{"formula": "ordered Hf0.5Zr0.5O2", "sg": "Pc, No. 7", "case": "complex formed by an Y substitutional on Zr and an Y substitutional on Zr, polar orthorhombic phase, Hf and Zr in alternate (001) planes, charge -1, spin 1/2, about C1 symmetry, nucleus: Y with 7 O at 2.16 to 2.35 Å, part of the defect, 4.43 Å from the atom with the most spin", "xc": "DD-PBE0 on HSE06 geometries", "remark": "this charge is never the stable one", "net spin on the atom (in its Voronoi cell) [electrons]": 0.000}
{"formula": "wurtzite AlN", "sg": "P6_3mc, No. 186", "case": "complex formed by a Ca substitutional on Al and a Hf substitutional on Al, charge +1, spin 1/2, about C1 symmetry, nucleus: Ca with 5 N at 2.16 to 2.76 Å, part of the defect, 2.19 Å from the atom with the most spin", "xc": "PBEsol on HSE06 geometries", "net spin on the atom (in its Voronoi cell) [electrons]": 0.047}
{"formula": "zincblende Si0.5Ge0.5", "sg": "F-43m, No. 216", "case": "Pd substitutional on Si, an ordered alloy, charge -1, spin 1/2, about C1 symmetry, nucleus: Ge with 3 Si at 2.36 to 2.40 Å and 1 Pd at 2.39 Å, 2.39 Å from the atom with the most spin", "xc": "DD-PBE0 on HSE06 geometries", "remark": "not the lowest state that a search found; the ground state is unsure; sensitive to the k-mesh", "net spin on the atom (in its Voronoi cell) [electrons]": 0.090}
{"formula": "zincblende GaP", "sg": "F-43m, No. 216", "case": "complex formed by a S substitutional on P and a Ga-site vacancy, charge 0, spin 1, about C3v symmetry, nucleus: P with 3 Ga at 2.34 to 2.36 Å, with the most spin, mean of 3 alike", "xc": "PBEsol on HSE06 geometries", "net spin on the atom (in its Voronoi cell) [electrons]": 0.365}
{"formula": "ferroelectric orthorhombic HfO2", "case": "complex formed by a Sc substitutional on Hf and an O-site vacancy, charge +2, spin 1/2, on the O site with 3 Hf at a mean 2.10 Å, about C1 symmetry, nucleus: Sc with 6 O at 2.05 to 2.26 Å, part of the defect, 2.26 Å from the atom with the most spin", "xc": "r2SCAN on HSE06 geometries", "remark": "the electron may be partly the host's own", "net spin on the atom (in its Voronoi cell) [electrons]": -0.009}
{"formula": "A-type La2O3", "case": "complex formed by a F substitutional on O and a Zr substitutional on La, charge +1, spin 1/2, on the O site with 6 La at a mean 2.73 Å, about C1 symmetry, nucleus: La with 7 O at 2.31 to 2.80 Å, 3.73 Å from the atom with the most spin", "xc": "DD-PBE0 on HSE06 geometries", "net spin on the atom (in its Voronoi cell) [electrons]": 0.008}
{"formula": "ZB GaAs", "case": "Fe interstitial, charge +1, spin 3/2, about C3v symmetry, nucleus: Ga with 4 As at 2.41 to 2.53 Å and 1 Fe at 2.56 Å, 2.56 Å from the atom with the most spin, mean of 3 alike", "xc": "PBEsol on HSE06 geometries", "net spin on the atom (in its Voronoi cell) [electrons]": 0.000}
{"formula": "tetragonal SrTiO3", "sg": "I4/mcm, No. 140", "case": "Ir substitutional on Ti, charge +1, spin 1, about C1 symmetry, nucleus: Ti with 6 O at 1.86 to 2.11 Å, 3.99 Å from the atom with the most spin, mean of 2 alike", "xc": "HSE06 hybrid DFT", "remark": "some of the distortion may be the host's own", "net spin on the atom (in its Voronoi cell) [electrons]": -0.002, "net p spin on the atom (in its PAW sphere) [electrons]": -0.001, "net d spin on the atom (in its PAW sphere) [electrons]": -0.002}
{"formula": "monoclinic ZrO2", "sg": "P21/c", "case": "Y on Zr's site next to Y on Zr's site, charge -1, spin 1/2, about C1 symmetry, nucleus: Y with 7 O at 2.18 to 2.34 Å, part of the defect, 2.34 Å from the atom with the most spin", "xc": "HSE06 hybrid DFT", "remark": "this charge is never the stable one", "net spin on the atom (in its Voronoi cell) [electrons]": -0.006, "net s spin on the atom (in its PAW sphere) [electrons]": -0.001, "net p spin on the atom (in its PAW sphere) [electrons]": -0.004, "net d spin on the atom (in its PAW sphere) [electrons]": -0.008}
{"formula": "cubic Y2O3", "sg": "Ia-3", "case": "Al on Y's site next to Al on Y's site, charge +1, spin 1/2, on the Y site with 6 O at a mean 2.28 Å and the Y site with 6 O at a mean 2.28 Å, about C1 symmetry, nucleus: Y with 6 O at 2.24 to 2.34 Å, 3.83 Å from the atom with the most spin", "xc": "DD-PBE0 on HSE06 geometries", "remark": "a lower, rearranged state exists", "net spin on the atom (in its Voronoi cell) [electrons]": -0.001}
{"formula": "4H-SiC", "case": "complex formed by a Mg substitutional on Si and a F interstitial, 4H polytype, charge 0, spin 1/2, on the quasi-cubic site of Si, about Cs symmetry, nucleus: C with 3 Si at 1.81 to 1.83 Å and 1 Mg at 2.02 Å, 3.61 Å from the atom with the most spin, mean of 2 alike", "xc": "r2SCAN on HSE06 geometries", "net spin on the atom (in its Voronoi cell) [electrons]": 0.041}
{"formula": "C", "sg": "Fd-3m", "case": "Be on C's site next to interstitial C, charge -1, spin 1/2, about C1 symmetry, nucleus: C with 3 C at 1.25 to 1.45 Å and 1 Be at 1.82 Å, part of the defect, 1.25 Å from the atom with the most spin", "xc": "r2SCAN on HSE06 geometries", "remark": "this charge is never the stable one", "net spin on the atom (in its Voronoi cell) [electrons]": -0.036}